{"formula": "uncovered (111) face of iridium", "case": "O atom (in CO; bonded to C) of reacted COS (split into CO (on Ir) and S (on Ir)), adsorbed at an areal density of 0.98/nm²", "xc": "RPBE ΔSCF on r2SCAN+rVV10 geometries", "remark": "not checked against measurements; other products may be lower", "O 1s binding energy shift relative to O bonded to C in gas-phase COS (work function of the adsorbate-free surface added) [eV]": -2.83}
{"formula": "low-density a-InGaZnO4 (ρ = 4.75 g/cm³)", "case": "O atom (neighbours In at 2.09 Å (which has 5 O), In at 2.14 Å (5 O), In at 2.22 Å (5 O), In at 2.32 Å (5 O); 2.66 Å from the defect) at an O vacancy (charge +2; the missing O was bonded to 3 In; nearest metals In at 2.3 Å, In at 2.5 Å, In at 2.7 Å, Ga at 3.2 Å and Ga at 3.6 Å)", "xc": "r2SCAN ΔSCF", "remark": "not checked against measurements; a learned potential made the glass; without the cell's charged background, about 0.2 eV higher per unit of positive charge", "XPS chemical shift ΔEb of the O 1s level relative to its mean in the defect-free film [eV]": 0.56}
{"formula": "SiO2 film on the Si(001) substrate in model 2", "case": "O atom (bonded to 2 Si at 1.62 Å with an angle of 171°; 2.2 Å from the defect's centre; 2.0 Å into the amorphous SiO2 from the interface) at an O vacancy (charge 0; 1.4 Å into the amorphous SiO2 from the interface) in a stack", "xc": "r2SCAN ΔSCF on HSE06 geometries", "remark": "atoms' shifts narrowly missed their lab check; one small model of the interface", "O 1s CLS vs. the same atom with the defect absent [eV]": -0.21}
{"formula": "a-InGaO (In:Ga = 1:1)", "case": "O atom (of a hydroxyl; neighbours Ga at 1.90 Å (which has 4 O), In at 2.28 Å (6 O), In at 2.56 Å (7 O); H at 0.979 Å; 0.98 Å from the defect) at interstitial H (charge +1; as a hydroxyl; nearest metals Ga at 2.4 Å, In at 2.7 Å, Ga at 3.0 Å, Ga at 3.0 Å and In at 3.1 Å)", "xc": "HSE06 ΔSCF on r2SCAN geometries", "remark": "a learned potential made the glass; without the cell's charged background, about 0.2 eV higher per unit of positive charge", "XPS chemical shift ΔEb of the O 1s level relative to its mean in the defect-free film [eV]": 1.37}
{"formula": "monoclinic ZrO2", "case": "zirconium interstitial, charge +2, atom: O with 4 Zr at 2.12 to 2.23 Å, 2.1 Å from the defect", "xc": "PBEsol ΔSCF on r2SCAN geometries", "remark": "such values missed their lab check", "O 1s core-level shift relative to the same site in the perfect crystal [eV]": 0.77, "O 1s XPS chemical shift vs. the mean of all oxygen sites in the defect-free crystal [eV]": 0.55}
{"formula": "non-crystalline In–Ga–Zn oxide with [In]:[Ga]:[Zn] = 2:2:1", "case": "O atom (of a hydroxyl; neighbours Ga at 2.06 Å (which has 5 O), Zn at 2.09 Å (5 O), Zn at 2.10 Å (4 O); H at 0.992 Å; 0.99 Å from the defect) at interstitial H (charge -1; as a hydroxyl; nearest metals Zn at 2.5 Å, Ga at 2.5 Å, In at 2.8 Å, Zn at 2.8 Å and In at 3.0 Å)", "xc": "LAK ΔSCF on r2SCAN geometries", "remark": "a learned potential made the glass; metals trap two of the electrons, and in HSE06 such forms are almost never as stable as charge +1; without the cell's charged background, about 0.2 eV higher per unit of positive charge", "XPS chemical shift ΔEb of the O 1s level relative to its mean in the defect-free film [eV]": 1.05}
{"formula": "orthorhombic HfO2(100)/amorphous Al2O3 stack", "case": "O atom (bonded to 2 Al at 1.67 to 1.68 Å with an angle of 159°; 2.4 Å into the amorphous Al2O3 from the interface) in a stack", "xc": "PBEsol ΔSCF on HSE06 geometries", "remark": "atoms' shifts narrowly missed their lab check; one small model of the interface; the band offset between the layers probably has the wrong sign", "O 1s binding energy shift with respect to the average peak position within the orthorhombic HfO2 [eV]": -0.42, "initial-state part of the O 1s shift (relative to the mean line inside the orthorhombic HfO2) [eV]": -1.38, "final-state (screening) part of the O 1s shift (relative to the mean line inside the orthorhombic HfO2) [eV]": 0.96}
{"formula": "orthorhombic Hf0.5Zr0.5O2(100)/amorphous SiO2 stack", "case": "O atom (bonded to 2 Zr at 2.01 to 2.20 Å and 1 Hf at 2.11 Å; 3.0 Å from the defect's centre; 1.8 Å into the orthorhombic Hf0.5Zr0.5O2 from the interface) at an O vacancy (charge -1; spin moment 1 μB; 0.3 Å into the orthorhombic Hf0.5Zr0.5O2 from the interface) in a stack", "xc": "HSE06 ΔSCF", "remark": "atoms' shifts narrowly missed their lab check; one small model of the interface; the alloy is an ordered stand-in; the mean of any spin-split line", "O 1s CLS vs. the same atom with the defect absent [eV]": -0.27}
{"formula": "non-crystalline In–Ga–Zn oxide with [In]:[Ga]:[Zn] = 10:1:1", "case": "O atom (of a hydroxyl; neighbours Zn at 2.12 Å (which has 4 O), In at 2.19 Å (5 O), In at 2.20 Å (6 O); H at 0.982 Å; 0.98 Å from the defect) at interstitial H (charge +1; as a hydroxyl; nearest metals In at 2.5 Å, In at 2.6 Å, Zn at 2.8 Å, In at 3.1 Å and Ga at 3.3 Å)", "xc": "LAK ΔSCF on r2SCAN geometries", "remark": "a learned potential made the glass; without the cell's charged background, about 0.2 eV higher per unit of positive charge", "XPS chemical shift ΔEb of the O 1s level relative to its mean in the defect-free film [eV]": 2.36}
{"formula": "ZnO", "case": "tellurium-for-oxygen substitution, charge 0, atom: O with 5 Zn at 2.00 to 2.59 Å, 5.1 Å from the defect", "xc": "PBEsol ΔSCF on r2SCAN geometries", "remark": "such values missed their lab check", "O 1s core-level binding energy shift from the defect-free crystal [eV]": 0.04}
{"formula": "pristine surface of amorphous Al2O3", "case": "O atom (bonded to O and Al of the surface) of adsorbed atomic O, adsorbed at an areal density of 0.90/nm²", "xc": "PBEsol ΔSCF on r2SCAN+rVV10 geometries", "remark": "not checked against measurements; one small patch, and a learned potential made the glass; less sure, as electrons probably drifted into a level that the hole pulls down", "ΔBE(O 1s) vs. gas-phase H2O (reference O bonded to 2 H) [eV]": -2.59}
{"formula": "non-crystalline In–Ga–Zn oxide with [In]:[Ga]:[Zn] = 1:1:2", "case": "O atom (of a hydroxyl; neighbours Ga at 1.89 Å (which has 4 O), Zn at 2.16 Å (3 O), In at 2.50 Å (6 O); H at 0.966 Å; 0.97 Å from the defect) at interstitial H (charge -1; as a hydroxyl; nearest metals Ga at 2.5 Å, Zn at 2.8 Å, In at 2.9 Å, Ga at 3.0 Å and Zn at 3.3 Å)", "xc": "r2SCAN ΔSCF", "remark": "a learned potential made the glass; metals trap two of the electrons, and in HSE06 such forms are almost never as stable as charge +1; includes a lasting rearrangement of the glass; without the cell's charged background, about 0.2 eV higher per unit of positive charge", "XPS chemical shift ΔEb of the O 1s level relative to its mean in the defect-free film [eV]": 1.61}
{"formula": "amorphous Ga-Zn oxide (Ga:Zn = 1:1)", "case": "O atom (neighbours Zn at 1.82 Å (which has 3 O), Zn at 1.86 Å (4 O), Zn at 1.97 Å (4 O); 3.28 Å from the defect) at an O vacancy (charge 0; the missing O was bonded to 2 Ga and 2 Zn; nearest metals Ga at 1.4 Å, Ga at 1.6 Å, Zn at 2.3 Å, Zn at 2.8 Å and Zn at 2.9 Å)", "xc": "LAK ΔSCF on r2SCAN geometries", "remark": "not checked against measurements; a learned potential made the glass", "XPS chemical shift ΔEb of the O 1s level relative to its mean in the defect-free film [eV]": -0.99}
{"formula": "Al2O3/SiO2 on Si(001)", "case": "O atom (bonded to 2 Si at 1.61 to 1.65 Å with an angle of 138°; 3.4 Å from the defect's centre; 0.8 Å into the amorphous SiO2 from the Si/SiO2 interface at the channel's lower face) at a Si dangling bond (backed by three Si) (charge 0; spin moment 1 μB; 0.7 Å into the Si from the Si/SiO2 interface at the channel's lower face) in a stack", "xc": "HSE06 ΔSCF", "remark": "atoms' shifts narrowly missed their lab check; one small model of the interface; the mean of any spin-split line", "O 1s CLS vs. the same atom with the defect absent [eV]": -0.01}
{"formula": "alpha-quartz SiO2", "sg": "P3221", "case": "potassium interstitial defect complexed with a germanium-for-silicon substitution, charge +1, atom: O with 1 Si at 1.63 Å, 1 Ge at 1.75 Å and 1 K at 2.86 Å, 1.8 Å from the defect", "xc": "r2SCAN ΔSCF", "remark": "such values missed their lab check", "O 1s core-level binding energy shift from the defect-free crystal [eV]": 0.76, "initial-state O 1s binding-energy shift with respect to the pristine crystal [eV]": 1.20, "final-state relaxation contribution to the O 1s BE shift from the perfect-lattice value [eV]": -0.44}
{"formula": "SiO2 on the {0001} faces of 4H-SiC", "case": "O atom (bonded to 1 H at 1.03 Å and 2 Si at 1.74 to 1.82 Å; 2.8 Å from the defect's centre; 1.0 Å into the amorphous SiO2 from the interface at the Si face (0001) of 4H-SiC) at interstitial H (charge +1; 3.8 Å into the amorphous SiO2 from the interface at the Si face (0001) of 4H-SiC) in a stack", "xc": "HSE06 ΔSCF", "remark": "atoms' shifts narrowly missed their lab check; one small model of the interface; a bond of the stack has broken", "O 1s CLS vs. the same atom with the defect absent [eV]": 2.58}
{"formula": "Hf0.5Zr0.5O2 on Si(001) with an interfacial SiO2 layer", "case": "O atom (bonded to 1 Si at 1.57 Å and 1 Zr at 2.01 Å with an angle of 125°; 0.2 Å into the amorphous Hf0.5Zr0.5O2 from the SiO2/Hf0.5Zr0.5O2 interface nearest the channel's upper face) in a stack", "xc": "HSE06 ΔSCF", "remark": "atoms' shifts narrowly missed their lab check; one small model of the interface; includes this model's interface dipole", "shift in oxygen 1s binding energy from the average for atoms inside the amorphous SiO2 layer atop the channel [eV]": -1.64}
{"formula": "rutile SnO2", "sg": "P42/mnm", "case": "yttrium-for-tin substitution, charge -1, atom: O with 2 Sn at 2.00 to 2.02 Å and 1 Y at 2.21 Å, 2.2 Å from the defect", "xc": "r2SCAN ΔSCF", "remark": "such values missed their lab check", "O 1s core-level binding energy shift from the defect-free crystal [eV]": -0.92, "initial-state O 1s binding-energy shift with respect to the pristine crystal [eV]": -1.07, "final-state relaxation contribution to the O 1s BE shift from the perfect-lattice value [eV]": 0.15}
{"formula": "hydroxylated monoclinic HfO2(-111) surface (2.3 terminal OH/nm², 2.3 bridging OH/nm²)", "case": "O atom (in ClOS; bonded to S, and to Hf of the surface) of reacted SOCl2 (split into ClOS (on Hf and O) and Cl (on Hf)), adsorbed at an areal density of 0.76/nm²", "xc": "r2SCAN ΔSCF on r2SCAN+rVV10 geometries", "remark": "not checked against measurements; other products may be lower", "O 1s CLS vs. S-bonded O in gas-phase SOCl2 [eV]": -1.27, "O 1s CLS in the initial-state approximation, relative to O bonded to S in isolated SOCl2 molecules [eV]": 0.12, "screening contribution to the O 1s binding energy shift with respect to O bound to S in gaseous SOCl2 [eV]": -1.39}
{"formula": "clean TiN(100) surface", "case": "O atom (bonded to C; 6.2 Å above the adsorbate-free surface's top heavy atom) of intact adsorbed Mo(CO)6, adsorbed at an areal density of 0.86/nm²", "xc": "PBEsol ΔSCF on r2SCAN+rVV10 geometries", "remark": "not checked against measurements; a charge-transfer final state, so the main line may lie higher", "O 1s XPS chemical shift (work function of the adsorbate-free surface added) from O bound to C in gas-phase molybdenum hexacarbonyl [eV]": -3.68}
{"formula": "Si(100)-(2×1) with two H atoms per dimer, one at each end", "case": "O atom (in C10H14IrO4; bonded to C and Ir; one of 4 alike) of the adsorbed product of the step Si-H* + Ir(acac)3 → Si-Ir(acac)2* + Hacac, adsorbed at an areal density of 0.85/nm²", "xc": "r2SCAN ΔSCF on r2SCAN+rVV10 geometries", "remark": "not checked against measurements; the product may have lower forms; less sure, as electrons probably drifted into a level that the hole pulls down", "core-level O 1s binding-energy shift (relative to O bonded to C and Ir in gaseous Ir(acac)3) [eV]": -0.10, "final-state (screening) part of the O 1s shift (relative to O bonded to C and Ir in gaseous Ir(acac)3) [eV]": -1.23}
{"formula": "a-InZnO (In:Zn = 1:1)", "case": "O atom (neighbours Zn at 1.95 Å (which has 4 O), Zn at 2.04 Å (4 O), In at 2.21 Å (5 O), In at 2.23 Å (6 O)), quenched structure 3, no defects", "xc": "LAK ΔSCF on r2SCAN geometries", "remark": "not checked against measurements; a learned potential made the glass", "XPS chemical shift ΔEb of the O 1s level relative to its mean in the defect-free film [eV]": -0.16}
{"formula": "a-InZnO (In:Zn = 1:5)", "case": "O atom (of a hydroxyl; neighbours Zn at 2.07 Å (which has 4 O), Zn at 2.08 Å (4 O), In at 2.30 Å (5 O); H at 0.973 Å; 0.97 Å from the defect) at an O vacancy holding two H (charge +2; as one H on metal and a hydroxyl; the missing O was bonded to 3 In; nearest metals In at 2.1 Å, In at 2.2 Å, In at 2.9 Å, Zn at 3.5 Å and In at 3.6 Å)", "xc": "HSE06 ΔSCF on r2SCAN geometries", "remark": "a learned potential made the glass; without the cell's charged background, about 0.2 eV higher per unit of positive charge", "XPS chemical shift ΔEb of the O 1s level relative to its mean in the defect-free film [eV]": 1.82}
{"formula": "non-crystalline In–Ga–Zn oxide with [In]:[Ga]:[Zn] = 2:1:1", "case": "O atom (neighbours Zn at 1.97 Å (which has 4 O), In at 2.13 Å (5 O), In at 2.19 Å (5 O), In at 2.22 Å (5 O)), quenched structure 1, no defects", "xc": "r2SCAN ΔSCF", "remark": "not checked against measurements; a learned potential made the glass", "XPS chemical shift ΔEb of the O 1s level relative to its mean in the defect-free film [eV]": 0.46}